We ran detailed balance with unit sticking on optB88-vdW//rev-vdW-DF2 on SiCl4 adsorbed on Si-terminated ZrSi2(021) (axes c < a < b) (remark: the same calculation in rev-vdW-DF2 missed its lab check on binding energies) and found that its log10(k$_{des}$/s⁻¹) at 200 °C is 11.2, its log10(k$_{des}$/s⁻¹) at 300 °C is 11.9 and its log10(k$_{des}$/s⁻¹) at 400 °C is 12.4.
We ran detailed balance with unit sticking on optB88-vdW//rev-vdW-DF2 on EtCpH adsorbed on Al-terminated Ni2Al3(10-11) (EtCpH: 1-ethylcyclopentadiene) (remark: the same calculation in rev-vdW-DF2 missed its lab check on binding energies) and found that its log10(k$_{des}$/s⁻¹) at 200 °C is -2.6, its log10(k$_{des}$/s⁻¹) at 300 °C is 1.1 and its log10(k$_{des}$/s⁻¹) at 400 °C is 3.7.
We ran detailed balance with unit sticking on rev-vdW-DF2 on cyclo-CH$_2$CH$_2$CH$_2$CH$_2$CHCH adsorbed on the Si/Ti-terminated Ti$_5$Si$_3$(0001) surface (remark: this method missed its lab check on binding energies; the program warned about an electronic state) and found that its log10(k$_{des}$/s⁻¹) at 200 °C is -1.7, its log10(k$_{des}$/s⁻¹) at 300 °C is 1.8 and its log10(k$_{des}$/s⁻¹) at 400 °C is 4.2.
When SiCl$_3$I(ads) on Mo$_5$Si$_3$(110) with Si termination is calculated with detailed balance with unit sticking on rev-vdW-DF2 (remark: this method missed its lab check on binding energies), the log10(k$_{des}$/s⁻¹) at 200 °C is 10.3, the log10(k$_{des}$/s⁻¹) at 300 °C is 11.3 and the log10(k$_{des}$/s⁻¹) at 400 °C is 12.0.
We ran detailed balance with unit sticking on r²SCAN+rVV10//rev-vdW-DF2 on AlHI$_2$(ads) on NiAl(100) with Al termination (remark: the same calculation in rev-vdW-DF2 missed its lab check on binding energies) and found that its log10(k$_{des}$/s⁻¹) at 200 °C is -14.9, its log10(k$_{des}$/s⁻¹) at 300 °C is -9.4 and its log10(k$_{des}$/s⁻¹) at 400 °C is -5.5.
When Al(C$_2$H$_5$)$_3$ on Al/Ru-terminated RuAl(110) is calculated with detailed balance with unit sticking on r²SCAN+rVV10//rev-vdW-DF2 (remark: the same calculation in rev-vdW-DF2 missed its lab check on binding energies; the slab's lower magnetic state isn't used), the log10(k$_{des}$/s⁻¹) at 200 °C is -9.7, the log10(k$_{des}$/s⁻¹) at 300 °C is -4.6 and the log10(k$_{des}$/s⁻¹) at 400 °C is -1.0.
We ran detailed balance with unit sticking on r²SCAN+rVV10//rev-vdW-DF2 on AlH2(iPr-amd) adsorbed on Al-terminated θ-CuAl2(001) (iPr-amd: N,N'-diisopropylacetamidinate) (remark: the same calculation in rev-vdW-DF2 missed its lab check on binding energies) and found that its log10(k$_{des}$/s⁻¹) at 200 °C is -2.0 and its log10(k$_{des}$/s⁻¹) at 300 °C is 2.1.
We ran detailed balance with unit sticking on rev-vdW-DF2 on AlCl3 adsorbed on the Al/Cu-terminated (001) surface of η2-CuAl, indexed with b < c < a (remark: this method missed its lab check on binding energies) and found that its log10(k$_{des}$/s⁻¹) at 200 °C is -6.3, its log10(k$_{des}$/s⁻¹) at 300 °C is -2.4 and its log10(k$_{des}$/s⁻¹) at 400 °C is 0.3.
We ran detailed balance with unit sticking on rev-vdW-DF2 on cyclo[C(CH3)CH2CH2CH2CH] adsorbed on Ir(100) (remark: this method missed its lab check on binding energies) and found that its log10(k$_{des}$/s⁻¹) at 200 °C is -1.0, its log10(k$_{des}$/s⁻¹) at 300 °C is 2.4 and its log10(k$_{des}$/s⁻¹) at 400 °C is 4.7.
We ran detailed balance with unit sticking on optB88-vdW//rev-vdW-DF2 on MoCl$_4$ on the Mo/Si-terminated (110) surface of tetragonal MoSi$_2$ (remark: the same calculation in rev-vdW-DF2 missed its lab check on binding energies) and found that its log10(k$_{des}$/s⁻¹) at 200 °C is -33.7, its log10(k$_{des}$/s⁻¹) at 300 °C is -24.6 and its log10(k$_{des}$/s⁻¹) at 400 °C is -18.3.
When AlCl adsorbed on the Rh (100) facet is calculated with detailed balance with unit sticking on rev-vdW-DF2 (remark: this method missed its lab check on binding energies), the log10(k$_{des}$/s⁻¹) at 200 °C is -23.6, the log10(k$_{des}$/s⁻¹) at 300 °C is -16.8 and the log10(k$_{des}$/s⁻¹) at 400 °C is -12.0.
When Pt(PF3)4 adsorbed on Pt(111) is calculated with detailed balance with unit sticking on optB88-vdW//rev-vdW-DF2 (remark: the same calculation in rev-vdW-DF2 missed its lab check on binding energies), the log10(k$_{des}$/s⁻¹) at 200 °C is 9.5, the log10(k$_{des}$/s⁻¹) at 300 °C is 10.8 and the log10(k$_{des}$/s⁻¹) at 400 °C is 11.6.